DFT results

## m-HfO2, In_Hf, spin magnetic moments of 1 and 0 μB in charge states 0 and -1, respectively
HISS results
remark: the same atoms are lower as another defect; from an extrapolated curve; such values missed their lab check
energy released on relaxing charge state 0 from the equilibrium geometry of charge state -1 to its own: 1.31 eV
Huang–Rhys factor S for relaxation in charge state 0 from the geometry of charge state -1: 40